Computed values

When the B_Si–N_O complex in α-quartz SiO2 in P3221 (charge -1, spin 1/2, about C1 symmetry, nucleus: Si with 3 O at 1.63 Å and 1 N at 1.69 Å, 1.69 Å from the atom with the most spin) is calculated with DD-PBE0 on HSE06 geometries, the net unpaired spin inside the atomic Voronoi polyhedron is 0.022 electrons.